Simulation summary

- zinc-blende silicon carbide, Pt on the Si site, q = +2, n_def = 1 × 10²⁰ cm⁻³, no scattering by free carriers: PBEsol (partly with r²SCAN force constants) + T-matrix and Boltzmann transport (remark: the same calculation in r2SCAN missed its lab check on dopants that give free carriers; the defect's scattering is probably a little low; from a small supercell, whose images affect the defect strongly) mean defect-induced phonon scattering rate at 2 THz 6.9 ns⁻¹, mean defect-induced phonon scattering rate at 3 THz 560 ns⁻¹, mean defect-induced phonon scattering rate at 4 THz 170 ns⁻¹, mean defect-induced phonon scattering rate at 6 THz 54 ns⁻¹, mean defect-induced phonon scattering rate at 8 THz 85 ns⁻¹, mean defect-induced phonon scattering rate at 12 THz 100 ns⁻¹
- C in Fd-3m, N on C's site, neutral, 1 unpaired electron, 1e20 defects/cm³: HSE06 (partly with r²SCAN force constants) + T-matrix and Boltzmann transport (remark: the same calculation in r2SCAN missed its lab check; leaves out scattering by the defect's spin or reorientation; from a small supercell, whose images affect the defect strongly) mean defect-induced phonon scattering rate at 4 THz 0.095 ns⁻¹, mean defect-induced phonon scattering rate at 6 THz 0.53 ns⁻¹, mean defect-induced phonon scattering rate at 8 THz 2.0 ns⁻¹, mean defect-induced phonon scattering rate at 12 THz 17 ns⁻¹, mean defect-induced phonon scattering rate at 16 THz 76 ns⁻¹, mean defect-induced phonon scattering rate at 24 THz 64 ns⁻¹
- β-silicon nitride, O on the N site, 1 × 10²⁰ cm⁻³ defects of charge -1 at the N(2c) site on the C_3 axis, excluding scattering by free carriers: HSE06 (partly with r²SCAN force constants) + T-matrix and Boltzmann transport (remark: the same calculation in r2SCAN missed its lab check on dopants that give free carriers; the defect's scattering is probably a little low; this method makes the pure crystal's conductivity far too high) mean defect-induced phonon scattering rate at 2 THz 0.45 ns⁻¹, mean defect-induced phonon scattering rate at 3 THz 6.3 ns⁻¹, mean defect-induced phonon scattering rate at 4 THz 8.3 ns⁻¹, mean defect-induced phonon scattering rate at 6 THz 130 ns⁻¹, mean defect-induced phonon scattering rate at 8 THz 130 ns⁻¹, mean defect-induced phonon scattering rate at 12 THz 140 ns⁻¹
- bixbyite In2O3 in Ia-3, Ta on In's site, C2-symmetric In site, charge +2, no free-carrier scattering, 1e20 defects/cm³: HSE06 (partly with r²SCAN force constants) + T-matrix and Boltzmann transport (remark: the same calculation in r2SCAN missed its lab check on dopants that give free carriers; the defect's scattering is probably a little low) mean defect-induced phonon scattering rate at 0.5 THz 0.022 ns⁻¹, mean defect-induced phonon scattering rate at 1 THz 0.36 ns⁻¹, mean defect-induced phonon scattering rate at 1.5 THz 2.0 ns⁻¹, mean defect-induced phonon scattering rate at 2 THz 8.0 ns⁻¹, mean defect-induced phonon scattering rate at 3 THz 60 ns⁻¹, mean defect-induced phonon scattering rate at 4 THz 64 ns⁻¹
- c-silicon, Cr at an interstitial site, defect density 1e20 cm-3, +1 charge state, 5 unpaired spins, electron-phonon scattering not included: r²SCAN + T-matrix and Boltzmann transport (remark: this method missed its lab check on dopants that give free carriers; leaves out scattering by the defect's spin or reorientation) mean defect-induced phonon scattering rate at 1 THz 0.11 ns⁻¹, mean defect-induced phonon scattering rate at 1.5 THz 0.73 ns⁻¹, mean defect-induced phonon scattering rate at 2 THz 3.5 ns⁻¹, mean defect-induced phonon scattering rate at 3 THz 100 ns⁻¹, mean defect-induced phonon scattering rate at 4 THz 110 ns⁻¹, mean defect-induced phonon scattering rate at 6 THz 130 ns⁻¹
- zinc-blende Ge0.5Si0.5, Al on the Ge site, ordered cell, defect charge -1, defect density 1e20 cm⁻³, scattering by free carriers not included: PBEsol (partly with r²SCAN force constants) + T-matrix and Boltzmann transport (remark: the same calculation in r2SCAN missed its lab check on dopants that give free carriers; the real, disordered material conducts heat much less well) mean defect-induced phonon scattering rate at 0.5 THz 0.0088 ns⁻¹, mean defect-induced phonon scattering rate at 1 THz 0.14 ns⁻¹, mean defect-induced phonon scattering rate at 1.5 THz 0.75 ns⁻¹, mean defect-induced phonon scattering rate at 2 THz 3.7 ns⁻¹, mean defect-induced phonon scattering rate at 3 THz 27 ns⁻¹, mean defect-induced phonon scattering rate at 4 THz 29 ns⁻¹
- diamond-cubic germanium, Pb substitutional, uncharged defects, concentration 1×10^20 cm^-3: PBEsol (partly with r²SCAN force constants) + T-matrix and Boltzmann transport (remark: the same calculation in r2SCAN missed its lab check; the host's gap nearly or wholly closes in this functional) mean defect-induced phonon scattering rate at 0.5 THz 0.068 ns⁻¹, mean defect-induced phonon scattering rate at 1 THz 3.4 ns⁻¹, mean defect-induced phonon scattering rate at 1.5 THz 120 ns⁻¹, mean defect-induced phonon scattering rate at 2 THz 41 ns⁻¹, mean defect-induced phonon scattering rate at 3 THz 40 ns⁻¹, mean defect-induced phonon scattering rate at 4 THz 11 ns⁻¹
- wurtzite AlN in P63mc, As on Al's site, neutral, 1e20 defects/cm³: PBEsol (partly with r²SCAN force constants) + T-matrix and Boltzmann transport (remark: the same calculation in r2SCAN missed its lab check) mean defect-induced phonon scattering rate at 2 THz 5.8 ns⁻¹, mean defect-induced phonon scattering rate at 3 THz 260 ns⁻¹, mean defect-induced phonon scattering rate at 4 THz 160 ns⁻¹, mean defect-induced phonon scattering rate at 6 THz 120 ns⁻¹, mean defect-induced phonon scattering rate at 8 THz 110 ns⁻¹, mean defect-induced phonon scattering rate at 12 THz 110 ns⁻¹
- ZnInGaO4 in R3m, Be on Ga's site, ordered model, charge -1, no free-carrier scattering, 1e20 defects/cm³: HSE06 (partly with r²SCAN force constants) + T-matrix and Boltzmann transport (remark: the same calculation in r2SCAN missed its lab check on dopants that give free carriers; the defect's scattering is probably a little low; the real, disordered material conducts heat much less well) mean defect-induced phonon scattering rate at 0.5 THz 0.023 ns⁻¹, mean defect-induced phonon scattering rate at 1 THz 0.31 ns⁻¹, mean defect-induced phonon scattering rate at 1.5 THz 1.5 ns⁻¹, mean defect-induced phonon scattering rate at 2 THz 5.5 ns⁻¹, mean defect-induced phonon scattering rate at 3 THz 50 ns⁻¹, mean defect-induced phonon scattering rate at 4 THz 70 ns⁻¹
- β-gallium oxide, S on the O site, threefold-coordinated O site with two octahedral Ga neighbors, neutral charge state, defect concentration 1×10²⁰ cm⁻³: HSE06 (partly with r²SCAN force constants) + T-matrix and Boltzmann transport (remark: the same calculation in r2SCAN missed its lab check) mean defect-induced phonon scattering rate at 1.5 THz 0.51 ns⁻¹, mean defect-induced phonon scattering rate at 2 THz 2.7 ns⁻¹, mean defect-induced phonon scattering rate at 3 THz 15 ns⁻¹, mean defect-induced phonon scattering rate at 4 THz 61 ns⁻¹, mean defect-induced phonon scattering rate at 6 THz 54 ns⁻¹
- rutile SnO2 in P42/mnm, interstitial Fe, charge +3, 5 unpaired electrons, no free-carrier scattering, 1e20 defects/cm³: r²SCAN + T-matrix and Boltzmann transport (remark: this method missed its lab check on dopants that give free carriers; the defect's scattering is probably a little low; leaves out scattering by the defect's spin or reorientation) mean defect-induced phonon scattering rate at 1.5 THz 6.1 ns⁻¹, mean defect-induced phonon scattering rate at 2 THz 28 ns⁻¹, mean defect-induced phonon scattering rate at 3 THz 120 ns⁻¹, mean defect-induced phonon scattering rate at 4 THz 130 ns⁻¹, mean defect-induced phonon scattering rate at 6 THz 160 ns⁻¹, mean defect-induced phonon scattering rate at 8 THz 160 ns⁻¹
- wurtzite ZnO in P63mc, interstitial Cu, charge +1, no free-carrier scattering, 1e20 defects/cm³: PBEsol (partly with r²SCAN force constants) + T-matrix and Boltzmann transport (remark: the same calculation in r2SCAN missed its lab check on dopants that give free carriers; the defect's scattering is probably a little low) mean defect-induced phonon scattering rate at 1.5 THz 55 ns⁻¹, mean defect-induced phonon scattering rate at 2 THz 58 ns⁻¹, mean defect-induced phonon scattering rate at 3 THz 66 ns⁻¹, mean defect-induced phonon scattering rate at 4 THz 61 ns⁻¹
- zinc-blende gallium phosphide in F-43m, No. 216, O on the P site, q = -1, n_def = 1 × 10²⁰ cm⁻³, no scattering by free carriers: HSE06 (partly with r²SCAN force constants) + T-matrix and Boltzmann transport (remark: the same calculation in r2SCAN missed its lab check on dopants that give free carriers; the defect's scattering is probably a little low; from a small supercell, whose images affect the defect strongly) mean defect-induced phonon scattering rate at 0.5 THz 0.040 ns⁻¹, mean defect-induced phonon scattering rate at 1 THz 0.74 ns⁻¹, mean defect-induced phonon scattering rate at 1.5 THz 5.6 ns⁻¹, mean defect-induced phonon scattering rate at 2 THz 45 ns⁻¹, mean defect-induced phonon scattering rate at 3 THz 87 ns⁻¹
- MgO (magnesium oxide) in Fm-3m, No. 225, B on the Mg site, charge state +1, off-center B, free-carrier scattering neglected, defect concentration 1×10²⁰ cm⁻³: PBEsol (partly with r²SCAN force constants) + T-matrix and Boltzmann transport (remark: the same calculation in r2SCAN missed its lab check on dopants that give free carriers; the defect's scattering is probably a little low) mean defect-induced phonon scattering rate at 2 THz 1.1 ns⁻¹, mean defect-induced phonon scattering rate at 3 THz 5.1 ns⁻¹, mean defect-induced phonon scattering rate at 4 THz 14 ns⁻¹, mean defect-induced phonon scattering rate at 6 THz 140 ns⁻¹, mean defect-induced phonon scattering rate at 8 THz 140 ns⁻¹, mean defect-induced phonon scattering rate at 12 THz 220 ns⁻¹
- corundum (alumina), As at an interstitial site, q = +3, n_def = 1 × 10²⁰ cm⁻³, no scattering by free carriers: PBEsol (partly with r²SCAN force constants) + T-matrix and Boltzmann transport (remark: the same calculation in r2SCAN missed its lab check on dopants that give free carriers; the defect's scattering is probably a little low) mean defect-induced phonon scattering rate at 2 THz 2.3 ns⁻¹, mean defect-induced phonon scattering rate at 3 THz 15 ns⁻¹, mean defect-induced phonon scattering rate at 4 THz 96 ns⁻¹, mean defect-induced phonon scattering rate at 6 THz 370 ns⁻¹, mean defect-induced phonon scattering rate at 8 THz 310 ns⁻¹, mean defect-induced phonon scattering rate at 12 THz 280 ns⁻¹
- zinc-blende indium phosphide in F-43m, No. 216, Ta on the In site, charge state 0, 2 unpaired spins, defect concentration 1e20 cm⁻³: r²SCAN + T-matrix and Boltzmann transport (remark: this method missed its lab check; leaves out scattering by the defect's spin or reorientation) mean defect-induced phonon scattering rate at 0.5 THz 0.029 ns⁻¹, mean defect-induced phonon scattering rate at 1 THz 0.51 ns⁻¹, mean defect-induced phonon scattering rate at 1.5 THz 3.7 ns⁻¹, mean defect-induced phonon scattering rate at 2 THz 17 ns⁻¹, mean defect-induced phonon scattering rate at 3 THz 10 ns⁻¹
- ZB gallium arsenide, Pd on the Ga site, q = -1, n_def = 1 × 10²⁰ cm⁻³, no scattering by free carriers: HSE06 (partly with r²SCAN force constants) + T-matrix and Boltzmann transport (remark: the same calculation in r2SCAN missed its lab check on dopants that give free carriers; the defect's scattering is probably a little low; rough, as its electronic state depends on the k-points; rough, as an atom is too loosely held to be harmonic; the force constants are rough) mean defect-induced phonon scattering rate at 0.5 THz 0.35 ns⁻¹, mean defect-induced phonon scattering rate at 1 THz 5.1 ns⁻¹, mean defect-induced phonon scattering rate at 1.5 THz 39 ns⁻¹, mean defect-induced phonon scattering rate at 2 THz 80 ns⁻¹, mean defect-induced phonon scattering rate at 3 THz 55 ns⁻¹, mean defect-induced phonon scattering rate at 4 THz 14 ns⁻¹